1. adsorbate-free Au(111) surface, ordered monolayer of the carboxylic acid C12H24O2 (R-COOH → RCOO* + ½ H2, R = undecyl): rev-vdW-DF2 (remark: not checked against measurements; without the herringbone reconstruction; a small difference, which magnifies errors) reaction energy ΔEr per molecule inserted into the monolayer (from 3.92 to 4.58 molecules/nm², negative if downhill) -0.8 eV, reaction energy ΔEr per molecule inserted into the monolayer (from 4.58 to 5.49 molecules/nm², negative if downhill) -0.9 eV
2. SiC [P63mc], interstitial B at the C core of the basal 90° Shockley partial, 4H polytype, Burgers vector 1/3⟨1-100⟩, line along ⟨11-20⟩, glide plane (0001), core structure: glide set, with the single-period reconstruction, one defect per 12.3 Å of line: HSE06 on r²SCAN geometries (remark: not checked against measurements) most stable charge state at the dislocation core with the Fermi level at mid-gap -1 e, stable q (bulk site, EF − EV = Eg/2) 1 e, ε(+1/-1) − E_VBM,bulk at the core 1.54 eV, +3/+2 charge-state transition energy in the bulk crystal, away from the dislocation, referenced to the bulk valence band edge 1.02 eV, +2/+1 charge-state transition energy in the bulk crystal, away from the dislocation, referenced to the bulk valence band edge 1.48 eV, +1/-1 charge-state transition energy in the bulk crystal, away from the dislocation, referenced to the bulk valence band edge 2.61 eV
3. a-ZrSiO4, reaction Si-O + H2 → Si-H + H-O of one molecule with one Si-O bond, at one 1.59 Å bond picked for a low transition state, with the attacked Si bonded to 4 O, and the leaving O to 1 Si and 1 Zr at an angle of 126° to the bond, with the molecule beside it, before it reacts: r²SCAN+rVV10 (remark: a learned potential made the glass) distance between the attacked Si and the leaving O 1.59 Å, distance from the molecule-derived attacking H to the attacked Si site 5.12 Å, distance between the attacking H of the molecule and the transferred H 0.75 Å, separation between the departing oxygen and the hydrogen being transferred 3.10 Å
4. Si2Cl6 adsorbed on bare wurtzite ZnO(10-10), coverage 0.75 per nm², reacted: split into Si2Cl5 (on O and Zn) and Cl (on Zn), 1 Si-Cl bond opened: r²SCAN+rVV10 (remark: not checked against measurements; other products may be lower) E_ads for reactive adsorption from the gas phase (negative if exothermic) -3.90 eV
5. (2×1)-reconstructed Si(100) surface with each dimer atom capped by a single H, band of the antisymmetric C-H stretch of CH3 bonded to O (6 modes per cell) at the reacting site after the step Si-H* + Hf(OMe)4 → Si-Hf(OMe)3* + MeOH, 1.2 nm² cell: r²SCAN+rVV10 (remark: the product may have lower forms) average length of the stretching bonds 1.095 Å, Cartesian force constant of the bonded pair projected onto the bond axis 29.1 eV/Å²
6. the aqueous cleavage of the Al-O bond of [Al(OH)3-OSi(OH)3]⁻ (a cluster model of a silicate of Al) by H2O2 (keeping its O-O bond), 3 further explicit waters, etchant at 1 mol/L, a path on which the metal first binds the new group: LC-ωPBE-D3(BJ)/SMD//B3LYP-D4 (remark: this method missed its lab check; the metal has fewer neighbors than in many solids, so may react far more easily than its film; the metal may hold too few waters; ωB97M-V's barriers on metals are below measured ones; forms with a further bridge, which can be much lower, were left out) common logarithm of the transition-state theory (TST) rate per bond per second in 1 molar etchant at 25 °C 0.3
7. ring-opening of surface-bound cyclo[CCHCHCHCH] into CHCHCHCHC* on the aluminum/ruthenium-terminated (110) facet of RuAl: harmonic transition-state theory on rev-vdW-DF2 (remark: this method missed its lab check on barriers) log₁₀ of the forward rate constant kf (s⁻¹) at 200 °C 8.1, log₁₀ of the forward rate constant kf (s⁻¹) at 300 °C 9.0, log₁₀ of the forward rate constant kf (s⁻¹) at 400 °C 9.6, log10(k_rev/s⁻¹) at 300 °C 4.6
8. α-Al2O3, Mg_Al-H_i complex, net spin 0 μB at charge 0 and 1 μB at charge -1, in a metastable form at charge 0: HISS (remark: one charge is never the lowest (negative U); from an extrapolated curve; such values missed their lab check) lattice relaxation energy in charge state -1, starting from the relaxed structure of charge state 0 4.72 eV
9. gaseous InMe2(OtBu), name: (tert-butoxo)dimethylindium: G0W0@ωB97X-D3(BJ)//ωB97X-D3(BJ) (remark: not checked against measurements) negative of the energy of occupied level 2 relative to vacuum, counted from the highest, degenerate levels grouped 9.8 eV, negative of the energy of occupied level 3 relative to vacuum, counted from the highest, degenerate levels grouped 11.7 eV, negative of the energy of occupied level 4 relative to vacuum, counted from the highest, degenerate levels grouped 12.0 eV, negative of the energy of occupied level 5 relative to vacuum, counted from the highest, degenerate levels grouped 12.9 eV, negative of the energy of occupied level 6 relative to vacuum, counted from the highest, degenerate levels grouped 13.2 eV, negative of the energy of occupied level 7 relative to vacuum, counted from the highest, degenerate levels grouped 13.8 eV
10. hydroxylated monoclinic ZrO2(001), with 7.5 bridging OH per nm², C atom (in C4H10Al; bonded to 2 H, C and Al; one of 2 alike) of the adsorbed product of the step O-H* + AlEt3 → O-AlEt2* + C2H6, coverage 0.93 per nm²: PBEsol ΔSCF on r²SCAN+rVV10 geometries (remark: not checked against measurements; the product may have lower forms) XPS chemical shift of C 1s with respect to C bound to 2 H, C and Al in gaseous triethylaluminium -1.38 eV
11. elementary step SiH4(ads) + Cl(ads) → SiH3(ads) + HCl(ads) on NiSi(111) (Ni/Si termination) precovered with 6.9 Cl atoms/nm², 1.16 nm² cell: RPBE//rev-vdW-DF2 (remark: the layer rearranges into a higher form than its reference, and a lower one may exist; the surface itself rearranges; DFT didn't follow the whole path) barrier height from the separately adsorbed reactants 1.61 eV
12. amorphous gallium-zinc oxide (1:5 Ga:Zn), Zn atom (bonded to 4 O at 1.93 to 2.12 Å), defect-free, quenched sample 6: HSE06 on r²SCAN geometries (remark: such values missed their lab check; a learned potential made the glass) ⁶⁷Zn quadrupole coupling constant (C_Q) 24.9 MHz
13. W(110) surface with a 1/2 ML (2×1) oxygen overlayer in threefold sites, Mo atom (in ClMoO2; bonded to 2 O and Cl, and to O and W of the surface) of the adsorbed product of the step MoO2Cl2 → MoO2Cl* + Cl*, coverage 0.88 per nm²: r²SCAN on r²SCAN+rVV10 geometries (remark: the product may have lower forms) Bader charge on Mo in the ground state 1.91 e, Bader atomic charge q(Mo) in the core-hole final state, hole charge counted 1.48 e, adsorbate's uptake of Bader electrons in response to core ionisation (overstates the charge transfer) 1.19
14. gaseous Cu(Me-amd)2, name: bis(N,N'-dimethylacetamidinato)copper: ωB97X-D3(BJ) central atom–ligand distance d(Cu–N) 2.002 Å, smallest N–Cu–N bond angle 66 °, largest angle subtended at Cu by two N atoms 180 °
15. SnO2 (P42/mnm) with P on 2.08% of the Sn sites (5.7×10²⁰ cm⁻³), periodic array of neutral dopants, at the undoped r2SCAN lattice, no spin-orbit coupling: LAK on r²SCAN geometries (remark: the same calculation in HSE06 missed its lab check) Fermi energy measured from the top of the valence band 2.874 eV, optical band gap widening 0.818 eV, optical effective mass of the conduction electrons 0.348 m_0, Drude plasma frequency 1.51 eV
16. hydrolytic cleavage of the Si–N bond in water, aided by H3PO4, at a SiH-NH vertex of the otherwise H-capped Si4(NH)6 cage used to model silicon nitride, 3 further explicit waters, etchant at 1 mol/L, associative path: PBE0-D3(BJ)/SMD//B3LYP-D4 (remark: this method missed its lab check; rough, as its top isn't a saddle; ωB97M-V's Si-N barriers are far below those from measured etch rates) Gibbs free energy barrier at 25 °C (largest rise from the reactants or any preceding minimum) 15.5 kJ/mol, common logarithm of the transition-state theory (TST) rate per bond per second in 1 molar etchant at 25 °C 10.1